Computed values

At the r2SCAN level, ZnSc3N(2 1 0) surface [Pm-3m, #221] shows an E_surf of 1.83 J m-2. At the r2SCAN level, In23NiSc8 [P4/mmm, #123] shows a volume of 22.0 Å³/atom. According to r2SCAN, Ra3GeO5(1 0 1) surface [I4/mcm, #140] has an E_surf of 0.69 J m-2. According to r2SCAN, Co2U3Si7(1 1 0) surface [Cmmm, #65] has an E_surf of 1.61 J m-2. According to r2SCAN, InCo6Sc12 [Im-3, #204] has a volume of 19.1 Å³/atom. At the r²SCAN+rVV10 level, SnCd2Se4 [I-4, #82] shows a volume of 28.2 Å³/atom. According to the study of a defect (r²SCAN, against HSE06's band edges, with one trapped carrier's self-interaction removed), Hg_Ga in Ga2Ca2O5 [Ima2, #46] has a ΔHf of the defect at EF = E_VBM + Eg/2 in its most favorable growth limit of 1.36 eV and a defect formation energy E_f (most stable site, EF at mid-gap, growth conditions favoring the defect) of 1.36 eV. At the the RPA on parting layers (on PBEsol's orbitals, with r²SCAN+rVV10's spacing and relaxation) level, ilmenite-type TlSbO3 [R-3, #148] shows a RPA exfoliation energy of 10.2 meV/Å². At the B3LYP level, Au31CuS16 [R-3m, #166] shows a calculated bandgap of 3.22 eV. At the HSE06 level, SnCu2Se2S [Cc, #9] shows a calculated minimum direct energy gap of 0.53 eV, a calculated SOC-corrected band gap of 0.51 eV, a crystal density of 5.37 g/cm^3 and a decomposition energy (negative if stable) of -3 meV per atom. At the r²SCAN+rVV10 level, GaInS3(0 1 0) surface [Cmc2_1, #36] shows an IP of 7.06 eV. According to r2SCAN, Ni4YSb2 [P4_2/mnm, #136] has a magnetization M of 0.00 Bohr magnetons per atom. According to HSE06+D3, MgSr2TeO6 [C2/m, #12] has a volume of 12.0 Å³/atom. At the PBEsol level, MoZrN [P4/nmm, #129] shows a B0 of 263 GPa. According to r2SCAN, Ti3HfN [C2/m, #12] has a magnetization M of 0.00 Bohr magnetons per atom. At the r2SCAN level, MnCuAl2 [I4/mmm] shows a volume of 13.4 Å³/atom.